B3LYP-D4/C-PCM gives the transition state of the first step in aqueous-phase V-O cleavage of the V2O5 model compound VO(OH)2-OVO(OH)2 by HF plus H3O⁺ (3 further explicit waters, etchant at 1 mol/L, its parts already together, a path on which the metal first binds the new group; at this point: V-F forms and H transfer) an internuclear distance of the scissile V–O bond to the leaving group of 1.809 angstrom, a magnitude of the imaginary frequency ν‡ of 152 cm-1, a d(V–F) of the forming bond of 2.253 angstrom and an entering group–reaction centre–leaving group angle of 79 deg.

ωB97X-D3(BJ) predicts that gaseous V(OMe)3⁺ (doublet, cation of: trimethoxovanadium) has a V–O distance (center to ligand) of 1.684 angstrom and an O–V–O angle of 120 deg.

B3LYP-D4/C-PCM predicts that the third transition state in the aqueous cleavage of the V-O bond of VO(OH)2-OVO(OH)2 (a cluster model of V2O5) by H3PO4 (3 further explicit waters, etchant at 1 mol/L, a path on which the metal first binds the new group; at this point: V-O breaks) has an internuclear distance of the scissile V–O bond to the leaving group of 2.620 angstrom and a magnitude of the imaginary frequency ν‡ of 38 cm-1.